Computed values

Calculations on interstitial N at the Σ3 (111)[1-10] symmetric tilt grain boundary in CsCl-type RuAl (most stable site, one solute atom per 0.62 nm²) with r2SCAN yield a shortest N-Al distance from the solute of 1.84 Å, a shortest N-Ru distance from the solute of 2.02 Å, a Q_Bader(N solute) of -1.75 e and a V_Vor(N solute) of 9.7 Å^3.